cubic CrMoV₂ (Fm3̄m), point defect Mn_Mo, 1 out of 8 | OFR2 | near-Fermi-level density of states (DOS, window half-width ≈ 0.4 eV) 0.973 states/eV per atom
Al₂Ru₃Ti, (010) slab, parent-cubic {110} orientation, thickness of about 13 Å, with replacement of the outermost aluminum by germanium | PBEsol | near-Fermi-level density of states (DOS, window half-width ≈ 0.2 eV) 0.549 states/eV per atom
SrLaGa2 (P21/m), (010) surface, 8.7 Å film | r²SCAN | mean distance to the closest neighbouring atom 2.879 Å | film thickness measured between the outermost atomic centers 6.748 Å | minimum nearest-neighbour distance 2.563 Å
rhombohedral HgMgI₂ (R3̄m) | PBEsol | me* 0.42 mₑ